Compound, Case, Theory, Remark, "IR intensity increase ΔI per cell, as one line of the same peak height [km/mol]"
4H-SiC(0001) slab with one OH adsorbed on every first-layer Si atom, "gain peak (mostly the antisymmetric C-H stretch of CH3 bonded to Si) in the infrared difference spectrum (after less before, reacting groups only, field normal to the surface, 20 cm-1 line width) of the step O-H* + SiMe3(NMe2) → O-SiMe3* + HNMe2, supercell cross-section 1.0 nm²", r2SCAN+rVV10, not checked against measurements; an idealized termination; the product may have lower forms, 11
alpha-cristobalite SiO2 (101) surface carrying 4.9 × 10¹⁴ single silanols/cm², "gain peak (mostly the antisymmetric deformation of CH3 bonded to N) in the infrared difference spectrum (after less before, reacting groups only, field normal to the surface, 20 cm-1 line width) of the step O-H* + Hf(NEtMe)4 → O-Hf(NEtMe)3* + HNEtMe, supercell cross-section 1.6 nm²", r2SCAN+rVV10, not checked against measurements; the product may have lower forms, 9.6
"OH/H-terminated Ge(100)-(2×1) (one of each per dimer, all OH on the same side of the dimer row)", "gain peak (mostly the antisymmetric C-H stretch of CH3 bonded to N; the highest in wavenumber of 3 such) in the infrared difference spectrum (after less before, reacting groups only, field normal to the surface, 20 cm-1 line width) of the step O-H* + Hf(NMe2)4 → O-Hf(NMe2)3* + HNMe2, supercell cross-section 1.3 nm²", r2SCAN+rVV10, "not checked against measurements; this method's intensities are noisy on Si and Ge, and weak ones by twofold or more; the product may have lower forms", 5.9
"β-Si3N4(0001) (NH2: 6.0 nm⁻², NH: 6.0 nm⁻²)", "gain peak (mostly the scissor of NH2 bonded to Si; the lower in wavenumber of 2 such) in the infrared difference spectrum (after less before, reacting groups only, field normal to the surface, 20 cm-1 line width) of the step N-MoF5* + NH3 → N-MoF4(NH2)* + HF (earlier: MoF6 binds at N-H and loses F as HF; one surface proton had also moved), supercell cross-section 1.5 nm²", r2SCAN+rVV10, not checked against measurements; the product may have lower forms, 17
H–Si(100)(2×1) with one Si–H bond per dimer atom, "gain peak (mostly the Si-H stretch of SiH bonded to three Si) in the infrared difference spectrum (after less before, reacting groups only, field normal to the surface, 20 cm-1 line width) of the step Si-H* + Hf(NEtMe)4 → Si-Hf(NEtMe)3* + HNEtMe, supercell cross-section 1.2 nm²", r2SCAN+rVV10, "not checked against measurements; this method's intensities are noisy on Si and Ge, and weak ones by twofold or more; the product may have lower forms", 23
"hydroxylated α-Al2O3(0001), with 15.3 bridging OH per nm²", "gain peak (mostly the O-H stretch of hydrogen-bonded OH bonded to two Al) in the infrared difference spectrum (after less before, reacting groups only, field normal to the surface, 20 cm-1 line width) of the step O-H* + MoCl5 → O-MoCl4* + HCl, 1.4 nm² cell", r2SCAN+rVV10, not checked against measurements; the product may have lower forms, 12
"hydroxylated monoclinic HfO2(-111), with 2.3 terminal OH and 2.3 bridging OH per nm²", "gain peak (mostly the O-H stretch of hydrogen-bonded OH bonded to two Hf; the lower in wavenumber of 2 such) in the infrared difference spectrum (after less before, reacting groups only, field normal to the surface, 20 cm-1 line width) of the step O-H* + MoO2Cl2 → O-MoO2Cl* + HCl, 1.3 nm² cell", r2SCAN+rVV10, not checked against measurements; the product may have lower forms, 21
clean AlN(10-10), "gain peak (mostly the free N-H stretch of weakly hydrogen-bonded NH2 bonded to Al and N) in the infrared difference spectrum (after less before, reacting groups only, field normal to the surface, 20 cm-1 line width) of the step N2H4(g) → N2H3* + H* (at two bonded surface atoms (bare Al and bare N)), supercell cross-section 1.2 nm²", r2SCAN+rVV10, not checked against measurements; the product may have lower forms, 6.1